Calculated properties

Within GGA-PBEsol, Pd2CoGe7Sb (space group No. 1) is found to have a near-Fermi-level density of states (DOS, window half-width ≈ 0.4 eV) of 0.364 states/eV per atom. Within GGA-PBEsol, NiCo4Nb (space group No. 216) is found to have a near-Fermi-level density of states (DOS, window half-width ≈ 0.4 eV) of 1.460 states/eV per atom, a DOS spin polarization near EF of -54.43 % and a maximum local spin moment of 1.008 Bohr magnetons. Within PBE0-1/3, Cd substituting for Ga (4-fold site) in Ca2Ga2O5 (space group Ima2) (25% Cd) is found to have a maximum local spin moment of 0.245 Bohr magnetons. Substitutional Mn on the Cu site (MnCu) (next to 6 Cu and 6 Ir) in Cu4PtIr3 (space group No. 12) (sublattice concentration 1/16) was studied in r²SCAN, where its a-axis length equals 7.430 angstrom, its b-axis lattice constant equals 7.524 angstrom, its unit-cell parameter c equals 5.291 angstrom, its average bond length at the dopant site (12 nearest neighbors) equals 2.671 angstrom and its volumetric strain based on volume per atom equals 0.570 %. In substituting for Si in NbNiSi (space group P4/nmm) (1 in 8) was studied in N12, where its near-Fermi-level density of states (DOS, window half-width ≈ 0.4 eV) equals 0.729 states/eV per atom. Within LDA, SbAlTe3(010) surface (space group No. 11) (4.0-Å-thick slab) (remark: doubtful: it includes the strain energy of another functional's geometry) is found to have a surface energy of 0.24 J/m2. Within HSE03, substitutional Zn on the Sn site (ZnSn) in SnPtCa (space group No. 157) (sublattice concentration 1/9) is found to have a near-Fermi-level density of states (DOS, window half-width ≈ 0.4 eV) of 0.383 states/eV per atom. Within GGA-PBEsol, Pd5HfSc4 (space group No. 123) (remark: without LO-TO splitting) is found to have a top zone-centre optical mode of 249 cm⁻¹. Experimentally, IrNb (phase not stated) has a band gap of 0 eV (a metal, no gap). Within WC, IrNb (space group No. 123) is found to have a calculated band gap of 0.00 eV. AuGeP2(110) surface (space group No. 122) (7.8-Å-thick slab) was studied in r2SCAN+SOC (remark: doubtful: it includes the strain energy of another functional's geometry), where its surface energy equals 0.59 J/m2. Within rVV10, GaYN2(11-20) surface (space group No. 156) (5.3-Å-thick slab) is found to have an E_vac − E_VBM of 3.96 eV. A sheet of WMoS3Te (space group Cm) (1 layer) was studied in rev-vdW-DF2 (remark: doubtful), where its E_vac − E_CBM equals 4.74 eV. AlInSe2(100) surface (space group No. 140) (8.1-Å-thick slab) was studied in r²SCAN, where its mean nearest-neighbour distance equals 2.504 angstrom, its film thickness (nucleus to nucleus) equals 6.554 angstrom and its smallest interatomic separation equals 2.385 angstrom. Within HSE, AuPd3V4Ti8 (space group No. 8) (remark: doubtful: it includes the strain energy of another functional's geometry) is found to have a ΔHf of -0.30 eV/atom. Li2AgAsS4 (space group I-42m) was studied in HSE, where its me* equals 0.65 m_e. Substitutional Pb on the Ta site (PbTa) in monoclinic lanthanum orthotantalate (space group No. 14) (12.5% Pb substitution) was studied in r²SCAN, where its net spin magnetization integrated over the cell equals 1 Bohr magnetons and its maximum local spin moment equals 0.439 Bohr magnetons.